TlCuRhCl₆ in C2, monoclinic; r2SCAN+U+rVV10; E_form: -0.85 eV per atom
K₃PaU₂S₆ in C2/m, monoclinic; r2SCAN+rVV10; largest on-site spin moment (sphere-integrated): 2.53 μ_B